{"compound": "amorphous InGaZnO4 slab with an areal density of 6.9 OH per nm²", "system": "etch step *Ga + *OH + HF(g) → *Ga-F + H2O(g) (HF turning OH into H2O, with its F going to Ga), 1.16 nm² cell", "method": "r²SCAN+rVV10", "remark": "one patch of a glass that a learned potential made; the surface is metastable, as it has a lower form", "gallium-fluorine distance in the transition-state geometry, for the bond that forms [Å]": 2.79, "oxygen-hydrogen distance in the transition-state geometry, for the bond that forms [Å]": 1.01, "interatomic F-H distance in the activated complex (bond cleaved by the reaction) [Å]": 1.56, "interatomic O-Ga distance in the activated complex (bond cleaved by the reaction) [Å]": 1.90, "lower-bound estimate of the imaginary harmonic frequency at the transition state [cm-1]": 80}